Simulation summary

crystal, system, theory, remark, segregation energy from its most stable site in bulk Mo (negative if bound) (most stable site) [eV]
bcc Mo Σ9 (221)[11̄0] symmetrical tilt grain boundary containing C, areal solute density 1.12 atoms/nm², DFT (PBEsol), the same calculation in r2SCAN missed its lab check, -2.19